Calculated properties

With GGA-PBEsol, we obtain for the (11-20) A-gadolinia surface (5.6 Å thick layer) an IP of 3.49 eV.

Calculations on the (001) RuSeTe surface (space group P213, No. 198) (6.2 Å thick layer) with GGA-PBEsol yield an IP of 4.81 eV.

With HSE06, we obtain for the (100) BGeNaO4 surface (space group I-4, No. 82) (7.2 Å thick layer) an IP of 6.08 eV.

With GGA-PBEsol, we obtain for the (001) facet of cobalt vanadium oxide (CoVO4) (space group C2/m, No. 12) (17.8 Å thick layer) an IP of 5.77 eV.

Calculations on the (100) facet of potassium gadolinium telluride (KGdTe4) (space group P4/nbm, No. 125) (6.7 Å thick layer) with GGA-PBEsol yield an IP of 4.93 eV.

With r²SCAN, we obtain for the (100) facet of francium thallium chloride (FrTl2Cl3) (space group I4/mmm, No. 139) (7.0 Å thick layer) an IP of 5.50 eV.

With r²SCAN, we obtain for the (001) facet of potassium magnesium hydride (K2MgH4) (space group I4/mmm, No. 139) (6.7 Å thick layer) an IP of 3.74 eV.

With TASK, we obtain for a freestanding sheet of SeTe2 (space group P63mc, No. 186) (4-layer slab) (remark: doubtful) an IP of 5.83 eV.

With HSE06, we obtain for the (100) facet of magnesium zinc tungsten nitride (MgZn2WN4) (space group I-42m, No. 121) (7.0 Å thick layer) an IP of 6.44 eV.

Calculations on the (001) Br4Cl2HfIn2 surface (space group C2/m, No. 12) (11.9 Å thick layer) with GGA-PBEsol yield an IP of 6.26 eV.

With PBEsol+D3, we obtain for the (11-20) facet of strontium calcium nitride (SrCa2N2) (space group P-3m1, No. 164) (9.8 Å thick layer) an IP of 2.01 eV.

Calculations on the (100) Br2HTl surface (space group I4/mcm, No. 140) (14.7 Å thick layer) with r²SCAN yield an IP of 6.28 eV.

Calculations on the (010) facet of titanium tungsten oxide (TiWO5) (space group Cm, No. 8) (3.8 Å thick layer) with HISS yield an IP of 8.56 eV.

Calculations on the (100) facet of cesium thallium chloride (Cs2TlCl5) (space group I4mm, No. 107) (11.6 Å thick layer) with SOGGA yield an IP of 7.05 eV.

With GGA-PBEsol, we obtain for the (110) facet of rubidium potassium manganese fluoride (RbKMnF6) (space group F-43m, No. 216) (11.8 Å thick layer) an IP of 7.03 eV.

With HSE06, we obtain for the (11-20) As2B4PSb surface (space group R3m, No. 160) (3.4 Å thick layer) an IP of 5.93 eV.

Calculations on a freestanding sheet of Pt3S2Te4 with AM05 yield an IP of 4.73 eV.

With r²SCAN+D4, we obtain for the (11-20) BaBeHP surface (space group P3m1, No. 156) (17.9 Å thick layer) an IP of 3.78 eV.

With optB88-vdW, we obtain for a freestanding sheet of AsAuTe (space group Pca21, No. 29) (1-layer slab) an IP of 4.83 eV.

Calculations on the (001) facet of beryllium thallium bromide (BeTlBr3) (space group C2/m, No. 12) (16.3 Å thick layer) with r²SCAN yield an IP of 6.89 eV.

Calculations on the (001) orthorhombic perovskite lanthanum yttrium oxide surface (5.8 Å thick layer) with HISS yield an IP of 6.62 eV.

Calculations on a thin (100)-oriented layer of CdGeK2Se4 (approximately 8 Å thick, indexed in the ordered unit cell, with Te on the outermost Se sites) with HSE06 yield an IP of 5.71 eV.

With vdW-DF-cx, we obtain for the (010) facet of calcium lanthanum silver telluride (CaLaAgTe3) (space group P21/m, No. 11) (10.8 Å thick layer) an IP of 4.67 eV.

With AM05, we obtain for the (100) facet of indium aluminum nitride (In2Al3N5) (space group C2, No. 5) (14.6 Å thick layer) an IP of 3.87 eV.

With r²SCAN, we obtain for the (100) facet of rubidium calcium antimonide (RbCaSb) (space group P4/nmm, No. 129) (8.0 Å thick layer) an IP of 3.58 eV.

With r²SCAN+SOC, we obtain for a sheet of ScOI an IP of 5.88 eV.

With HSE06, we obtain for the (11-20) facet of calcium plutonium oxide (CaPuO4) (space group R-3m, No. 166) (3.8 Å thick layer) an IP of 5.47 eV.

Calculations on the (100) CaC2-type barium peroxide surface (15.1 Å thick layer) with HSE06 yield an IP of 4.36 eV.

Calculations on the (100) Ag2O4SiZn surface (space group I-4, No. 82) (12.4 Å thick layer) with GGA-PBEsol yield an IP of 6.30 eV.

Calculations on the (110) Mg2S2SeZn surface (space group Cmc21, No. 36) (12.0 Å thick layer) with HISS yield an IP of 7.43 eV.

Calculations on the (110) Cu2GeHgS2Se2 surface (space group Fmm2, No. 42) (11.2 Å thick layer) with HSE12 yield an IP of 5.76 eV.

With r²SCAN, we obtain for the (100) AlAsGa4P4 surface (space group I-4m2, No. 119) (3.9 Å thick layer) an IP of 5.62 eV.